* phosphorus replacing silicon at a (112)[11̄0] symmetrical tilt boundary in C11b MoSi₂, solute coverage of 1.22 nm⁻²: RPBE (remark: not checked against measurements) most-stable-site segregation energy, bulk MoSi₂ same-site reference, negative when bound -0.73 eV